DFT results

At the DFT-PBEsol level, Mn4NiAl5 in #123 (-2% biaxial strain parallel to (100)) shows a density of electronic states g(E) within roughly 0.2 eV on either side of the Fermi level of 0.523 states/eV per atom, a spin polarization near the Fermi level of -32.89 %, a maximum local spin moment of 2.170 Bohr magnetons, an energy difference ΔE with respect to the unstrained lattice of 8.962 meV per atom and an average in-plane stress (σxx + σyy)/2 (tensile > 0) of -5.945 GPa.